## rhombohedral Al-Cu compound AlCu (R-3m, #166), +1% [0001] uniaxial strain
DFT (PBE) results
density of states N(E) averaged over approximately EF ± 0.2 eV: 0.327 states/eV per atom
mean Fermi velocity ⟨vF⟩: 9.394 10⁵ m/s
strain energy per atom: 0.823 meV/atom
uniaxial stress (tension positive): 2.103 GPa

## trigonal barium hafnium tin telluride Ba2HfSnTe6 (P-3m1, #164), at 3 GPa
optB86b-vdW results
density of states N(E) averaged over approximately EF ± 0.2 eV: 0.425 states/eV per atom

## tetragonal chromium iron carbide Cr2Fe2C (P4/mmm, #123), -2% [001] uniaxial strain
DFT (PBE) results
remark: doubtful: the average over energy may be far from the value at the Fermi level itself, and can even change the other way
density of states N(E) averaged over approximately EF ± 0.2 eV: 0.915 states/eV per atom

## HfNb (P21/m)
DFT (r2SCAN) results
density of states N(E) averaged over approximately EF ± 0.2 eV: 1.242 states/eV per atom
mean Fermi velocity ⟨vF⟩: 3.094 10⁵ m/s

## rhombohedral lithium bromide Li2Br3 (R-3c, #167), at 8 GPa
revPBE results
density of states N(E) averaged over approximately EF ± 0.2 eV: 0.867 states/eV per atom

## B2 AgMg (Pm-3m, #221)
vdW-DF-C09 results
density of states N(E) averaged over approximately EF ± 0.2 eV: 0.274 states/eV per atom
mean Fermi velocity ⟨vF⟩: 13.41 10⁵ m/s

## trigonal NbS2Se2W (P3m1, #156)
PBE+D3(BJ) results
density of states N(E) averaged over approximately EF ± 0.2 eV: 0.460 states/eV per atom

## zinc-blende TaN (F-43m)
DFT-LDA results
density of states N(E) averaged over approximately EF ± 0.2 eV: 0.600 states/eV per atom
mean Fermi velocity ⟨vF⟩: 4.052 10⁵ m/s

## β-titanium
DFT (r2SCAN) results
density of states N(E) averaged over approximately EF ± 0.2 eV: 2.214 states/eV per atom
mean Fermi velocity ⟨vF⟩: 2.962 10⁵ m/s
energy relative to fcc: 66.60 meV/atom

## hexagonal Ba-Cu compound BaCu (P63/mmc, #194), (11-20) biaxial strain, ε = +1.2%
DFT (PBE) results
density of states N(E) averaged over approximately EF ± 0.2 eV: 0.666 states/eV per atom
strain energy per atom: 1.046 meV/atom
average of the two in-plane principal stresses (tension taken as positive): 0.397 GPa

## SiSn (Pm)
DFT (r2SCAN) results
remark: doubtful
density of states N(E) averaged over approximately EF ± 0.2 eV: 0.040 states/eV per atom

## PbSiAs2 (P3m1)
r2SCAN+D3(BJ) results
density of states N(E) averaged over approximately EF ± 0.2 eV: 0.066 states/eV per atom

## orthorhombic palladium platinum germanide PdPt5Ge3 (Amm2, #38), at 4 GPa
DFT (PBE) results
density of states N(E) averaged over approximately EF ± 0.2 eV: 0.224 states/eV per atom

## orthorhombic Fe-Pt-Pd-Ni compound Fe4PtPdNi2 (Pmm2, #25), (100) biaxial strain, ε = -4.5%
DFT (r2SCAN) results
density of states N(E) averaged over approximately EF ± 0.2 eV: 0.556 states/eV per atom
spin polarization near EF: -59.25 %
maximum spin magnetic moment on a single atom: 3.272 μ_B

## orthorhombic titanium tantalum niobium nitride TiTaNbN3 (Imm2, #44)
DFT-LDA results
density of states N(E) averaged over approximately EF ± 0.2 eV: 0.406 states/eV per atom

## body-centered cubic vanadium
PBE+SOC results
density of states N(E) averaged over approximately EF ± 0.2 eV: 1.738 states/eV per atom
mean Fermi velocity ⟨vF⟩: 4.053 10⁵ m/s